DFT results

Calculations on SrZrP2 (R3m) with DFT-r2SCAN yield a reflectance dip wavelength of 500 nm and a R_min at the reflectivity dip of 25 %.